bare Ti(0001) surface, ordered monolayer of the amine C12H27N (R-NH2 → RNH2*, R = dodecyl) | rev-vdW-DF2 (remark: not checked against measurements; r2SCAN+rVV10's magnetism here may be an artefact; a small difference, which magnifies errors; at one density or more, without spin, though the layer may be magnetic) | differential reaction energy per molecule from 3.85 to 4.49 molecules/nm² (negative = favorable) -1.8 eV | differential reaction energy per molecule from 4.49 to 5.39 molecules/nm² (negative = favorable) -1.1 eV
amorphous Ga-Zn-O with Ga:Zn = 1:5, Zn atom (bonded to 4 O; 3.56 Å from the defect) at an O vacancy holding one H (charge +1; as H on metal; the missing O was bonded to 5 Zn; nearest metals Zn at 1.9 Å, Zn at 2.3 Å, Zn at 2.3 Å, Zn at 2.4 Å and Zn at 2.7 Å) | r2SCAN meta-GGA (remark: not checked against measurements; a learned potential made the glass; without the cell's charged background, about 0.2 eV higher per unit of positive charge; with the core hole its sign may differ) | initial-state Zn 1s core-level shift (CLS) from the mean Zn binding energy in the defect-free film -0.06 eV | initial-state Zn 1s core-level binding energy shift relative to the same atom in the defect-free structure 0.07 eV